First-principles data

We ran r2SCAN+rVV10 on a polar orthorhombic Hf0.5Zr0.5O2(111) thin film (space group Pca2_1) with iridium (111) top and bottom electrodes shorted together (t_FE = 6 cation layers, ordered alloy, Ir (FCC) strained to match the FE, single domain, abrupt metal/FE interfaces, P = 0 for cubic fluorite) (remark: not checked against measurements) and found that its out-of-plane electric field E_z inside the film (negative if antiparallel to P) is 1.0 MV/cm.
When an orthorhombic (Pca2_1) Hf0.5Zr0.5O2(001) ferroelectric capacitor with Nb(110) electrodes at zero bias (t_FE = 8 cation layers, cation-ordered, Nb (bcc) strained to the FE, abrupt interfaces, single domain, P referenced to Fm-3m fluorite) is calculated with r2SCAN+rVV10 (remark: not checked against measurements), the out-of-plane electric field E_z inside the film (negative if antiparallel to P) is -1.3 MV/cm.